Calculated properties

Calculations on intermetallic MnNi2 (No. 141) with r2SCAN, by a search for non-collinear orders yield a net moment μ_net with unconstrained spin directions of 2.65 μB per formula unit.